Simulation summary

| Formula | Symmetry | Functional | Result |
|---|---|---|---|
| MoTaLaNaO6 | P21, no. 4 | r²SCAN | E(trial's own order) − E(lowest order found, collinear or not) 2.5 meV per magnetic atom; frozen-geometry noncollinear (NCL) energy gain 2.3 meV per magnetic atom; ∠(Si, Sj) for the closest spins that are neither parallel nor antiparallel 135 degrees; noncollinear stabilization energy relative to the most stable collinear configuration 2.5 meV per magnetic atom; energy gain of noncoplanar order over the lowest coplanar or collinear state 0.0 meV per magnetic atom; stabilisation of the most favourable collinear or non-collinear magnetic structure with respect to FM 55 meV per magnetic atom |
| CuFeRh2O5 | P-6m2 | r2SCAN+U | E(trial's own order) − E(lowest order found, collinear or not) 20.1 meV per magnetic atom; frozen-geometry noncollinear (NCL) energy gain 24.9 meV per magnetic atom; noncollinear stabilization energy relative to the most stable collinear configuration 20.1 meV per magnetic atom; stabilisation of the most favourable collinear or non-collinear magnetic structure with respect to FM 316 meV per magnetic atom |
| Ru3In4NaO14 | C2, no. 5 | r²SCAN | E(trial's own order) − E(lowest order found, collinear or not) 0.0 meV per magnetic atom; frozen-geometry noncollinear (NCL) energy gain 0.0 meV per magnetic atom; noncollinear stabilization energy relative to the most stable collinear configuration 0.0 meV per magnetic atom; energy gain of noncoplanar order over the lowest coplanar or collinear state 0.0 meV per magnetic atom; stabilisation of the most favourable collinear or non-collinear magnetic structure with respect to FM 194 meV per magnetic atom; magnetisation with non-collinear order allowed 0.00 T |
| cuprous ferrite | I213, no. 199 | r2SCAN+U | E(trial's own order) − E(lowest order found, collinear or not) 20.1 meV per magnetic atom; frozen-geometry noncollinear (NCL) energy gain 20.9 meV per magnetic atom; ∠(Si, Sj) for the closest spins that are neither parallel nor antiparallel 120 degrees; noncollinear stabilization energy relative to the most stable collinear configuration 17.6 meV per magnetic atom; energy gain of noncoplanar order over the lowest coplanar or collinear state 0.0 meV per magnetic atom; stabilisation of the most favourable collinear or non-collinear magnetic structure with respect to FM 189 meV per magnetic atom |